DFT results

orthorhombic Pb2SrSe3 in Immm by HSE06 => average volume per atom 30 Å³/atom